Calculated properties

compound & symmetry & case & theory & remark & result \\
\hline
titanium niobium gallium carbide (TiNbGaC) & P$\bar{6}$m2, hexagonal & - & r2SCAN & - & volume 13.9 Å³/atom \\
barium titanium niobium oxide (Ba$_2$TiNbO$_6$) & Fm$\bar{3}$m, cubic & at a pressure of 6 GPa & r2SCAN & - & density of states within about 0.2 eV of the Fermi level 0.211 states/eV per atom \\
TaNbP2 & Pmm2 & +1.5% biaxial strain in the (010) plane, other dimensions held & PET-OMat-S (machine-learned potential) & without LO-TO splitting & highest zone-center phonon frequency 374 cm-1 \\
intermetallic Zn$_2$Al$_7$ & P$\bar{3}$1m, trigonal & - & AM05 & - & volume 15.8 Å³/atom \\
ordered Rb$_{0.5}$Na$_{0.5}$Ag$_2$AuS$_2$ & C2/m, monoclinic & - & BLYP & - & shear modulus (Hill average) 4.00 GPa; Young's modulus (Hill average) 11.05 GPa; highest zone-centre vibration of the computed cell 327.2 cm⁻¹; Poisson's ratio (Hill average) 0.381; longitudinal speed of sound in a polycrystal 2.048 km/s; transverse speed of sound in a polycrystal 0.897 km/s \\
MgIn2SnO6 & R3 & +1% uniaxial strain along [1-100] & r2SCAN & - & mean transverse strain -0.320 % \\
Ca$_3$Al$_3$Si$_2$TaO$_{14}$ & P321, trigonal & - & r2SCAN+rVV10 & - & theoretical band gap 5.29 eV \\
intermetallic CaZn$_2$GaAl & F222, orthorhombic & - & WC & - & theoretical band gap 0.00 eV \\